Simulation summary

a free-standing (001) film of 6 cation layers cut from monoclinic (P21/c) ZrO2, with 2 HCl taken up on each face per 27 Å² cell by r²SCAN+rVV10 (remark: not checked against measurements) => layer-resolved ECoN averaged over both slab faces, cation layer 1 from the surface 6.6, layer-resolved ECoN averaged over both slab faces, cation layer 2 from the surface 6.6, layer-resolved ECoN averaged over both slab faces, cation layer 3 from the surface 6.6
cyclo[C(CHCH3)CHCHCHCH](ads) on Ir(211) by detailed balance with unit sticking on r²SCAN+rVV10//rev-vdW-DF2 (remark: the same calculation in rev-vdW-DF2 missed its lab check on binding energies) => lg(k_des/s⁻¹) at T = 200 °C -28.4, lg(k_des/s⁻¹) at T = 300 °C -20.1, lg(k_des/s⁻¹) at T = 400 °C -14.3
trifluoroacetylacetone (enol) adsorbed on bare RuAl(110), adsorbed without dissociation, 1.00/nm² by r²SCAN+rVV10 => d_min(O_ads-Ru_surf) 2.24 Å, d_min(C_ads-Ru_surf) 2.13 Å, d_min(O_ads-Al_surf) 1.85 Å
c-In2O3, W substituting for In, at the 24d position, 6 × O at ⟨d⟩ = 2.19 Å by DFT-r2SCAN => shortest W–O bond length, q = +3 1.88 Å, magnitude of the W displacement from its lattice site for defect charge +3 0.03 Å, shortest W–O bond length, q = +2 1.92 Å, magnitude of the W displacement from its lattice site for defect charge +2 0.04 Å
Al3Ru2 (I4/mmm, tetragonal), Os2Al3 structure, under uniaxial tensile stress along [001] by DFT-PBEsol (remark: the same calculation in r2SCAN missed its lab check) => ideal strength in tension (first peak of the true stress vs. strain curve) 15.8 GPa
amorphous Si3N4 with 4.3 NH2 and 4.3 NH per nm², reaction NH2* + aniline → NHPh* + NH3 (surface group's replacement), periodic cell with a 1.16 nm² cross section by r²SCAN+rVV10 (remark: its edge-sharing tetrahedra may be unusually reactive; one patch of a glass that a learned potential made) => highest occupied level of the slab relative to the vacuum level after the reaction and removal of any gaseous product -4.91 eV, position of the reacted slab's lowest empty electronic state relative to E_vac after release of any product gas -1.09 eV, change in outward dipole moment per cell from the pre-reaction to the post-reaction surface (any gaseous product removed) -0.26 e Å
I* on Al/Ni-terminated NiAl(110) by RPBE//rev-vdW-DF2 (remark: the same calculation in rev-vdW-DF2 missed its lab check) => adsorption energy E_ads (negative = bound) -2.14 eV, E_f (vs. HI(g), H2(g)) -1.11 eV
[In(C2H3O2)2(H2O)4]+ (solvent: water), octahedral, singlet, ligand bound by 2 carboxyl O; ligand, in any protonation state: acetate by B3LYP-D4/C-PCM with no outer waters => d(O–H) of the most positively charged hydrogen 0.973 Å, zero point energy EZP 527.2 kJ/mol, coordination number of indium 6
(111) surface of silicon with one H atop every top-layer Si atom, etch step (*Si)SiH2F + HF(g) → *SiH + SiH2F2(g) (HF breaking the last Si-Si back bond), lateral cell area of 1.15 nm² by rev-vdW-DF2//r²SCAN+rVV10 (remark: r2SCAN+rVV10 missed its lab check on barriers) => activation energy from the adsorbed state 1.33 eV, TS energy relative to separated reactants 1.06 eV, activation energy of the reverse reaction, measured from the adsorbed products 2.36 eV
gas-phase dissociative ionization e⁻ + BMe2(iPr) → BMe2⁺ + iPr + 2 e⁻ by ωB97M-V//ωB97X-D3(BJ) (remark: not checked against measurements) => thermodynamic threshold (T = 0 K) 9.99 eV
Ru(0001) (clean surface), N atom (bonded to 2 C and Zr) of intact adsorbed Zr(NMe2)4, coverage 0.99 × 10¹⁴ cm⁻² by r²SCAN ΔSCF on r²SCAN+rVV10 geometries (remark: its lab check passed, but had no case like this; the hole is probably overscreened in this small cell; a charge-transfer final state, so the main line may lie higher) => Fermi-referenced N 1s XPS binding energy calibrated to a single measured peak 397.91 eV
the gas-phase reaction In(NMe2) → InH + MeN=CH2 by ωB97M-V//PBE0-D3(BJ) (remark: not checked against measurements; the saddle lies below the separated products) => enthalpy of activation at 298 K (one step) 133.1 kJ/mol, one-step free-energy barrier, ΔG‡, at T = 298 K and p = 1 bar 130 kJ/mol, one-step free-energy barrier, ΔG‡, at T = 500 K and p = 1 bar 128 kJ/mol, one-step free-energy barrier, ΔG‡, at T = 700 K and p = 1 bar 126 kJ/mol